Simulation summary

As measured, KAlO2 (cubic, Fd-3m) has a refractive index of 1.603 (single crystal, at 589 nm). When hexagonal KAlO2 (P63/mmc) is calculated with AM05, the average high-frequency dielectric constant is 3.254, the mean long-wavelength refractive index is 1.804 and the birefringence (n_e − n_o) is 0.030.

In experiments on MgSiO3 (enstatite, Pbca), the band gap is 8.8 eV (300 K, normal-incidence specular reflectance). When bridgmanite (MgSiO3) is calculated with DD-r²SCANH, the theoretical lowest direct bandgap is 10.04 eV.